Computed values

[HSE06 on r2SCAN geometries] amorphous In-Zn oxide (In:Zn = 1:2), In atom (bonded to 5 O at 2.03 to 2.28 Å), defect-free, quenched sample 4 (remark: such values missed their lab check, which had only other elements; a learned potential made the glass): ¹¹⁵In quadrupolar coupling constant C_Q = 130 MHz
[HSE06 on r2SCAN geometries] amorphous In-Ga-Zn oxide (In:Ga:Zn = 3:2:1), In atom (bonded to 6 O; 3.80 Å from the defect) at an O vacancy holding two H (charge +2; as one H on metal and a hydroxyl; the missing O was bonded to 2 In and 1 Ga; nearest metals In at 2.0 Å, In at 2.1 Å, Ga at 2.8 Å, Ga at 3.0 Å and Ga at 3.4 Å) (remark: such values missed their lab check, which had only other elements; a learned potential made the glass): ¹¹⁵In quadrupolar coupling constant C_Q = -132 MHz
[HSE06 on r2SCAN geometries] amorphous InGaZnO_x (In/Ga/Zn molar ratio 3/1/1), In atom (with a share of the trapped electrons; neighbours O at 2.15, 2.18, 2.24 and 2.26 Å; nearest metal Zn at 2.68 Å; 3.42 Å from the defect) at interstitial H (charge -1; as a hydroxyl; nearest metals In at 2.3 Å, Zn at 2.3 Å, Zn at 2.6 Å, In at 2.7 Å and In at 2.8 Å) (remark: such values missed their lab check, which had only other elements; a learned potential made the glass; it may ionize in a larger cell; metals trap two of the electrons, and in HSE06 such forms are almost never as stable as charge +1): ¹¹⁵In quadrupolar coupling constant C_Q = 170 MHz, asymmetry ηQ of the quadrupole coupling tensor = 0.56
[r²SCAN] a-In-Ga-O (cation ratio In:Ga = 1:1), In atom (bonded to 5 O; to 6 O without the defect; 2.69 Å from the defect) at an O vacancy holding one H (charge +1; as H on metal; the missing O was bonded to 3 In and 1 Ga; nearest metals Ga at 1.9 Å, In at 2.3 Å, In at 2.6 Å, In at 2.7 Å and Ga at 3.6 Å) (remark: such values missed their lab check, which had only other elements; a learned potential made the glass): ¹¹⁵In quadrupolar coupling constant C_Q = -440 MHz, asymmetry ηQ of the quadrupole coupling tensor = 0.63